Simulation summary

Formula & Space group & Case & Functional & Mean electron effective mass [m_e] \\
\hline
Au$_2$KP & I$\bar{4}$2d & -0.75% equibiaxial strain in (001) & TPSS & 0.13 \\
SeO2 & P212121 & +2.4% shear strain between [100] and [001] & MGGAC & 1.41 \\
ScHSSe & Cmc2$_1$ & +1% equibiaxial strain in (010) & HSE06+D3(BJ) & 0.89 \\
SrGe$_2$I$_6$ & C2/m & -2% equibiaxial strain in (001) & DFT (LDA) & 0.40 \\